compound; symmetry; case; functional; remark; result
delafossite copper(I) gallium oxide; -; vanadium on the Ga site, 25% V doping; r²SCAN; -; "net magnetic moment of the simulation cell (spin only) 2 μB; largest single-site spin moment (m_max) 1.853 μB; optical transition energy (median) 4.950 eV"
tetragonal Ag₅InF₈; #82; neutral F self-interstitial, 28-site supercell; optB88-vdW; doubtful; "net magnetic moment of the simulation cell (spin only) 0.000 μB; largest single-site spin moment (m_max) 0.001 μB"
hexagonal RuIr₃Co₃; #176; Fe on the Ru site, substituted fraction x = 1/4; HSE06; doubtful; net magnetic moment of the simulation cell (spin only) 38.89 μB
CsVS2O8; P-3; neutral O vacancy (2-fold site), 36-atom cell; r²SCAN; -; "net magnetic moment of the simulation cell (spin only) 6 μB; largest single-site spin moment (m_max) 1.872 μB"
orthorhombic NbBr₂I₂; #71; Se on the I site (site 1 of 2), substituted fraction x = 1/16; r²SCAN+rVV10; -; "net magnetic moment of the simulation cell (spin only) 1 μB; largest single-site spin moment (m_max) 0.362 μB"
trigonal ScInAl₂N₄; #156; neutral Al vacancy (site 1 of 4), 48-site supercell; r²SCAN; -; "net magnetic moment of the simulation cell (spin only) 3 μB; largest single-site spin moment (m_max) 0.688 μB"
dinickel orthosilicate spinel; -; Sc on the Ni site, substituted fraction x = 1/16; r²SCAN; -; "net magnetic moment of the simulation cell (spin only) 29 μB; largest single-site spin moment (m_max) 1.672 μB"
rhombohedral RbTbS₂; #166; neutral Tb vacancy, 28-site supercell; r²SCAN; -; "net magnetic moment of the simulation cell (spin only) 38.99 μB; largest single-site spin moment (m_max) 6.014 μB"
rhombohedral ScCuO₂; -; Ta on the Cu site, substituted fraction x = 1/7; PBEsol+SOC; -; "net magnetic moment of the simulation cell (spin only) 1.988 μB; largest single-site spin moment (m_max) 0.862 μB; highest atom-resolved orbital moment m_L in absolute value 0.075 μB"
monoclinic FeNbO₄ (ferric niobate); #12; S on the O site (site 2 of 4), substituted fraction x = 1/24; r²SCAN; not the ground state; "net magnetic moment of the simulation cell (spin only) 30 μB; largest single-site spin moment (m_max) 4.028 μB"
orthorhombic GeO₂ (germanium oxide); #62; In on the Ge site, substituted fraction x = 1/8; TPSS; -; "net magnetic moment of the simulation cell (spin only) 1 μB; largest single-site spin moment (m_max) 0.243 μB"
hexagonal BaNiO₃ (barium nickel trioxide); #186; Hf on the Ba site, substituted fraction x = 1/6; BLYP; -; "net magnetic moment of the simulation cell (spin only) 3.999 μB; largest single-site spin moment (m_max) 0.820 μB"
orthorhombic perovskite calcium titanium trioxide; -; Sc on the Ti site, substituted fraction x = 1/8; r²SCAN; -; "net magnetic moment of the simulation cell (spin only) 0.918 μB; largest single-site spin moment (m_max) 0.063 μB"
orthorhombic Ba₂TiSnO₆; #38; neutral Cu interstitial defect, 30-site supercell; PBEsol; doubtful; "net magnetic moment of the simulation cell (spin only) 0.250 μB; largest single-site spin moment (m_max) 0.065 μB"
tetragonal K₂Li₂SeTe; #99; Bi on the Te site, substituted fraction x = 1/4; AK13; -; "net magnetic moment of the simulation cell (spin only) 1 μB; largest single-site spin moment (m_max) 0.361 μB"
H2MnPO5; P-1; -; vdW-DF-cx; -; "net magnetic moment of the simulation cell (spin only) 16 μB; largest single-site spin moment (m_max) 3.569 μB"
hexagonal dilithium peroxide; -; Hf on the Li site (site 2 of 2), substituted fraction x = 1/16; PBEsol+SOC; -; "net magnetic moment of the simulation cell (spin only) 3.003 μB; largest single-site spin moment (m_max) 0.369 μB; highest atom-resolved orbital moment m_L in absolute value 0.005 μB"
cubic ZnTiF₆ (zinc fluorotitanate); #225; neutral F vacancy, 32-site supercell; r²SCAN; -; "net magnetic moment of the simulation cell (spin only) 1 μB; largest single-site spin moment (m_max) 0.457 μB"
rhombohedral Ca₂BiSbO₆; #146; neutral Ca on the Sb site, 40-site supercell; r²SCAN; -; "net magnetic moment of the simulation cell (spin only) 3 μB; largest single-site spin moment (m_max) 0.318 μB"
gamma-trisilicon tetranitride; #227; Nb on the Si site (6-fold site), 16.7% Nb doping; LAK; -; "net magnetic moment of the simulation cell (spin only) 1 μB; largest single-site spin moment (m_max) 0.843 μB"
trigonal CaMg₂AsSb; #156; neutral Mg self-interstitial, 45-site supercell; LAK; -; "net magnetic moment of the simulation cell (spin only) 0.000 μB; largest single-site spin moment (m_max) 0.000 μB"
Lu₃Al₅O₁₂ garnet; -; Ti on the Lu site, substituted fraction x = 1/12; PBEsol; -; "net magnetic moment of the simulation cell (spin only) 1 μB; largest single-site spin moment (m_max) 0.786 μB"
europium hafnate pyrochlore; -; S on the O site (next to 4 Eu), substituted fraction x = 1/28; HSE06; -; "net magnetic moment of the simulation cell (spin only) 48 μB; largest single-site spin moment (m_max) 5.968 μB"
CuAl2-type iron digermanide; -; Cr on the Fe site, substituted fraction x = 1/8; MGGAC; doubtful; net magnetic moment of the simulation cell (spin only) 12.43 μB
AgNCO; P21/m; Sb substituting for Ag, 1 in 8; rVV10; -; "net magnetic moment of the simulation cell (spin only) 2 μB; largest single-site spin moment (m_max) 0.464 μB"
cubic MgO (magnesium monoxide); #225; Rh on the Mg site, substituted fraction x = 1/27; r²SCAN+D3(BJ)-ATM; -; "net magnetic moment of the simulation cell (spin only) 1 μB; largest single-site spin moment (m_max) 0.735 μB"
monoclinic GaAl₄B₃N₈; #8; neutral Al vacancy (site 4 of 4), 32-site supercell; optB86b-vdW; doubtful: the moment doesn't fit the electron count, so bands are partly filled on this k-mesh; "net magnetic moment of the simulation cell (spin only) 1.91 μB; largest single-site spin moment (m_max) 0.521 μB"
tetragonal TaNbRu₅Co; #123; Fe on the Co site, substituted fraction x = 1/4; BEEF-vdW; doubtful; net magnetic moment of the simulation cell (spin only) 0.806 μB
Ti2Cr2GaS8; Imm2; neutral Ti vacancy, 26-atom cell; r²SCAN; -; "net magnetic moment of the simulation cell (spin only) 9.983 μB; largest single-site spin moment (m_max) 2.802 μB"
Ag3NbS2Se2; Cmm2; Mo substituting for Nb, 1 in 4; PBEsol+SOC; -; "net magnetic moment of the simulation cell (spin only) 0.998 μB; largest single-site spin moment (m_max) 0.732 μB; highest atom-resolved orbital moment m_L in absolute value 0.048 μB"
α-AgGaO2; R-3m; Cr substituting for Ga, 1 in 7; PBEsol+U; -; "net magnetic moment of the simulation cell (spin only) 3 μB; largest single-site spin moment (m_max) 2.917 μB"
monoclinic PbCO₂Cl; #12; B on the C site, substituted fraction x = 1/8; TM; -; "net magnetic moment of the simulation cell (spin only) 1 μB; largest single-site spin moment (m_max) 0.159 μB"